DFT results

When 2H-LiNbSe2 (P63/mmc) is calculated with r2SCAN shifted to the HSE06 gap, the computed onset above band gap is 0.65 eV, the onset of direct absorption at 10 per μm is 1.69 eV, the direct absorption at 589 nm is 23 per μm and the efficiency of an ideal solar cell 0.5 μm thick by direct absorption is 15.3 %.

We ran r2SCAN+rVV10 shifted to the HSE06 gap on tetragonal InTl3Br4 (I4/mmm, No. 139) and found that its computed onset above band gap is 0.08 eV, its onset of direct absorption at 10 per μm is 3.34 eV, its direct absorption at 589 nm is 1.2 per μm and its efficiency of an ideal solar cell 0.5 μm thick by direct absorption is 19.5 %.

We ran r2SCAN shifted to the HSE06 gap on Ba3CdSb2O9 (P-3m1) and found that its computed onset above band gap is 0.64 eV, its onset of direct absorption at 10 per μm is 4.91 eV, its direct absorption at 589 nm is 0.18 per μm and its efficiency of an ideal solar cell 0.5 μm thick by direct absorption is 12.0 %.

When trigonal RhKCsCl6 (P312, No. 149) is calculated with r2SCAN+rVV10 shifted to the HSE06 gap, the computed onset above band gap is 0.05 eV, the onset of direct absorption at 10 per μm is 2.27 eV, the direct absorption at 589 nm is 0.82 per μm and the efficiency of an ideal solar cell 0.5 μm thick by direct absorption is 21.0 %.

We ran r2SCAN+U shifted to the HSE06 gap on BaYCr2O8 (C2) and found that its computed onset above band gap is 0.04 eV, its onset of direct absorption at 10 per μm is 1.83 eV, its direct absorption at 589 nm is 13 per μm and its efficiency of an ideal solar cell 0.5 μm thick by direct absorption is 17.2 %.

When monoclinic Ag3SbS3 (P2_1/c, No. 14) is calculated with r2SCAN shifted to the HSE06 gap, the computed onset above band gap is 0.18 eV, the onset of direct absorption at 10 per μm is 2.70 eV, the direct absorption at 589 nm is 0.00 per μm and the efficiency of an ideal solar cell 0.5 μm thick by direct absorption is 12.5 %.

We ran r2SCAN+U shifted to the HSE06 gap on MnNbO4 (C2/m) and found that its computed onset above band gap is 0.45 eV, its onset of direct absorption at 10 per μm is 2.55 eV, its direct absorption at 589 nm is 0.00 per μm and its efficiency of an ideal solar cell 0.5 μm thick by direct absorption is 8.5 %.

When tetragonal CuAg5F8 (I-4, No. 82) is calculated with r2SCAN shifted to the HSE06 gap, the computed onset above band gap is 0.34 eV, the onset of direct absorption at 10 per μm is 1.87 eV and the efficiency of an ideal solar cell 0.5 μm thick by direct absorption is 20.2 %.

We ran r2SCAN+rVV10 shifted to the HSE06 gap on monoclinic SeS2 (C2, No. 5) and found that its computed onset above band gap is 0.37 eV, its onset of direct absorption at 10 per μm is 2.91 eV, its direct absorption at 589 nm is 0.00 per μm and its efficiency of an ideal solar cell 0.5 μm thick by direct absorption is 7.3 %.

We ran r2SCAN shifted to the HSE06 gap on triclinic Cd2AgTeO6 (P1, No. 1) and found that its computed onset above band gap is 0.07 eV, its onset of direct absorption at 10 per μm is 1.99 eV, its direct absorption at 589 nm is 30 per μm and its efficiency of an ideal solar cell 0.5 μm thick by direct absorption is 19.4 %.

We ran r2SCAN shifted to the HSE06 gap on monoclinic PuTlSbO6 (Cm, No. 8) and found that its computed onset above band gap is 0.25 eV, its onset of direct absorption at 10 per μm is 3.49 eV, its direct absorption at 589 nm is 0.00 per μm and its efficiency of an ideal solar cell 0.5 μm thick by direct absorption is 13.3 %.

We ran r2SCAN shifted to the HSE06 gap on orthorhombic PuCe2N4 (Pbam, No. 55) and found that its computed onset above band gap is 0.00 eV, its onset of direct absorption at 10 per μm is 1.09 eV, its direct absorption at 589 nm is 32 per μm and its efficiency of an ideal solar cell 0.5 μm thick by direct absorption is 31.9 %.

We ran r2SCAN+rVV10 shifted to the HSE06 gap on monoclinic PaPmSe4 (C2/m, No. 12) (remark: 4f levels left out) and found that its computed onset above band gap is 0.36 eV, its onset of direct absorption at 10 per μm is 2.66 eV, its direct absorption at 589 nm is 0.38 per μm and its efficiency of an ideal solar cell 0.5 μm thick by direct absorption is 15.8 %.

When monoclinic HgRb3F6 (P2_1/c, No. 14) is calculated with r2SCAN shifted to the HSE06 gap, the computed onset above band gap is 0.02 eV, the onset of direct absorption at 10 per μm is 2.25 eV, the direct absorption at 589 nm is 0.00 per μm and the efficiency of an ideal solar cell 0.5 μm thick by direct absorption is 11.7 %.

We ran r2SCAN shifted to the HSE06 gap on triclinic RhSi3P3 (P1, No. 1) and found that its computed onset above band gap is 0.32 eV, its onset of direct absorption at 10 per μm is 1.94 eV, its direct absorption at 589 nm is 24 per μm and its efficiency of an ideal solar cell 0.5 μm thick by direct absorption is 23.2 %.

We ran r2SCAN+U shifted to the HSE06 gap on monoclinic FeZnGe2O6 (C2/c, No. 15) and found that its computed onset above band gap is 2.15 eV, its onset of direct absorption at 10 per μm is 4.74 eV, its direct absorption at 589 nm is 0.11 per μm and its efficiency of an ideal solar cell 0.5 μm thick by direct absorption is 3.3 %.

We ran r2SCAN shifted to the HSE06 gap on Li2NpSnSe4 (P2/m) and found that its computed onset above band gap is 0.07 eV, its onset of direct absorption at 10 per μm is 0.93 eV, its direct absorption at 589 nm is 5.9 per μm and its efficiency of an ideal solar cell 0.5 μm thick by direct absorption is 17.4 %.

We ran r2SCAN+rVV10 shifted to the HSE06 gap on tetragonal Ca8As5Br (I-4, No. 82) and found that its computed onset above band gap is 0.19 eV, its onset of direct absorption at 10 per μm is 2.53 eV, its direct absorption at 589 nm is 0.00 per μm and its efficiency of an ideal solar cell 0.5 μm thick by direct absorption is 15.2 %.

We ran r2SCAN+rVV10 shifted to the HSE06 gap on orthorhombic PuCdRbTe3 (Cmcm, No. 63) and found that its computed onset above band gap is 0.49 eV, its onset of direct absorption at 10 per μm is 2.41 eV, its direct absorption at 589 nm is 0.29 per μm and its efficiency of an ideal solar cell 0.5 μm thick by direct absorption is 14.3 %.

When tetragonal OsBaRb2O4 (I-4, No. 82) is calculated with r2SCAN shifted to the HSE06 gap, the computed onset above band gap is 0.37 eV, the onset of direct absorption at 10 per μm is 4.32 eV, the direct absorption at 589 nm is 2.7 per μm and the efficiency of an ideal solar cell 0.5 μm thick by direct absorption is 12.0 %.

We ran r2SCAN+U shifted to the HSE06 gap on monoclinic PuMn2Na3O6 (C2/m, No. 12) and found that its computed onset above band gap is 0.02 eV, its onset of direct absorption at 10 per μm is 1.98 eV, its direct absorption at 589 nm is 11 per μm and its efficiency of an ideal solar cell 0.5 μm thick by direct absorption is 19.7 %.

We ran r2SCAN+U+rVV10 shifted to the HSE06 gap on In2VCl5 (Imm2) and found that its computed onset above band gap is 0.39 eV, its onset of direct absorption at 10 per μm is 4.37 eV, its direct absorption at 589 nm is 0.00 per μm and its efficiency of an ideal solar cell 0.5 μm thick by direct absorption is 7.9 %.

We ran r2SCAN shifted to the HSE06 gap on orthorhombic GaCa3P3 (Pnma, No. 62) and found that its computed onset above band gap is 0.49 eV, its onset of direct absorption at 10 per μm is 2.72 eV, its direct absorption at 589 nm is 2.5 per μm and its efficiency of an ideal solar cell 0.5 μm thick by direct absorption is 19.4 %.

We ran r2SCAN shifted to the HSE06 gap with spin–orbit coupling on monoclinic YLaRb2Te4 (P2/m, No. 10) and found that its computed onset above band gap is 0.66 eV, its onset of direct absorption at 10 per μm is 2.70 eV, its direct absorption at 589 nm is 0.014 per μm and its efficiency of an ideal solar cell 0.5 μm thick by direct absorption is 9.6 %.